Formula; Space group; Case; lab value; Functional; Remark; Result
NbOBrF2; P21, #4; -; -; r2SCAN+rVV10; -; E_form -2.67 eV per atom
NbIBr (100) surface; F-43m, #216; -; -; DFT (r2SCAN); -; "semi-local DFT ionization potential (IP) 4.58 eV; semilocal electron affinity χ = E_vac − E_C 3.09 eV"
CHA-type SiO2 at 385 K and 1.5 bar; -; Xe alone; -; our DFT code (PBE-D4); -; "Q_ads 33.1 kJ/mol; guest diffusion barrier 13.7 RT"
BiIrTe; P21/c, #14; -; -; r2SCAN+rVV10; -; E_form -0.28 eV per atom
SmSF; Amm2, #38; -; -; DFT (r2SCAN); -; E_form -3.36 eV per atom
YCoSi; Pnma; -; -; r2SCAN+rVV10; -; "site magnetic moment (max.) 1.05 μB; μ_0M 0.00 T; abs(P(E_F)) 0.0 %; magnetic energy difference ΔE = E_other − E_FM (lowest-energy other order) -35 meV per magnetic atom"
RbLaPt4 (0001) surface; R-3m, #166; terminated at a different atomic plane; -; r2SCAN+rVV10; -; E_surf 0.77 J/m^2
EuNiC2; Amm2, #38; -; -; DFT (r2SCAN); -; "crystal density 7.36 g/cm³; E_compound − E_competing phases -71 meV atom⁻¹; cohesion energy 5.79 eV per atom; electronic DOS g(E_F) 0.51 per eV per atom"
alpha-MgH2; P42/mnm; -; -; DFT (r2SCAN); -; "E_b (hydrogenic donor) 101.61 meV; donor Bohr radius 7.6 Å; ε_static (point-charge screening) 9.2"
EuCuTeF; P4/nmm, #129; -; -; DFT (r2SCAN); -; "crystal density 7.44 g/cm³; E_compound − E_competing phases 35 meV atom⁻¹; cohesion energy 4.36 eV per atom"
CaThN2; I41/amd, #141; -; -; DFT (r2SCAN); -; E_form -1.64 eV per atom
NaAg2TaTe4; I-42m, #121; -; -; r2SCAN+rVV10; -; E_form -0.39 eV per atom
10^17.2 cm⁻³ Cd-doped InSe from growth at 570 °C and anion share 1; -; -; -; HSE06 defect energies in mass action; -; supersaturation of the dopant 0.193 eV
YCo6P4; P-6m2; no spin; -; DFT (r2SCAN); -; "crystal density 7.39 g/cm³; cohesion energy 4.85 eV per atom; electronic DOS g(E_F) 0.62 per eV per atom"
PtSnO4; P21/c, #14; -; -; r2SCAN+rVV10; -; "crystal density 9.19 g/cm³; E_compound − E_competing phases 14 meV atom⁻¹; cohesion energy 4.80 eV per atom"
K26Si6O25; P3, #143; -; -; DFT (r2SCAN); -; "crystal density 2.43 g/cm³; E_compound − E_competing phases 33 meV atom⁻¹; cohesion energy 4.25 eV per atom"
Sr2PdPt; Fm-3m; (211) surface; -; DFT (PBE); -; E_surf 0.66 J/m^2
rhombohedral germanium(II) telluride; -; -; density 6.14 g/cm³; r2SCAN+D4; -; "crystal density 5.94 g/cm³; E_compound − E_competing phases 20 meV atom⁻¹"
4H-SiC crystal grown in hydrogen (10^−1 bar, 2200 °C, anion share 1) with B incorporated at 10^19.45 cm⁻³; -; -; -; VASP (PBEsol with hybrid band edges); hydrogen from H2 or its compound with the anion, whichever gives it the lower chemical potential; "log10 of the free hole concentration p in cm⁻³ 16.85; log10 of the compensating charge density in e/cm³ 16.99; supersaturation of the dopant -0.182 eV"
TiN/2.8-nm HfO2/0.4-nm SiO2 with 1 cap-plane Sc, 3 oxygen-plane N and 4 contact-plane Re atoms; -; -; -; PBEsol rigid separation; -; work of separation W_sep 7.40 J/m^2
Zn2PtCl8; P-3, #147; -; -; hybrid DFT (HSE06); -; calculated electronic band gap 1.53 eV
Li2NH; Pnma; -; Li2NH (phase not stated): density 1.48 g/cm³; r2SCAN+rVV10; -; "crystal density 1.47 g/cm³; E_compound − E_competing phases -21 meV atom⁻¹; cohesion energy 3.20 eV per atom"
NaTlHgF6; I4mm, #107; -; -; DFT (r2SCAN); -; net magnetic moment μ 0.00 μ_B/atom
Sr3Pb; Pm-3m; -; -; DFT (PBE); -; E_form -0.32 eV per atom
Mg2SiO4; Fd-3m; -; Mg2SiO4 (forsterite, Pnma): band gap 8.7 eV (300 K, normal-incidence specular reflectance); DD-r2SCANH; -; calculated electronic band gap 9.19 eV
Ba(BrO3)2·H2O; C2/c, #15; -; -; evGW0; -; calculated electronic band gap 8.08 eV
ZrTiO2; P-6, #174; -; -; DFT (r2SCAN); -; bulk modulus K 214 GPa
BiTeI6; R3, #146; -; -; rev-vdW-DF2; -; E_form -0.17 eV per atom
proton form of magnesium-containing chabazite-type AlAsO4; -; -; -; r2SCAN-D4; -; "NH3 binding strength 159 kJ/mol; H2O binding strength 103 kJ/mol; PH3 binding strength 62.5 kJ/mol"
Gd2CCl; R-3m, #166; -; -; DFT (r2SCAN); -; E_form -1.28 eV per atom
lithium metastannate; C2/m, #12; -; -; DFT (r2SCAN); -; calculated electronic band gap 4.12 eV
SrB2C2; P4/mbm, #127; -; -; DFT (r2SCAN); -; "crystal density 3.72 g/cm³; cohesion energy 6.25 eV per atom; electronic DOS g(E_F) 0.077 per eV per atom"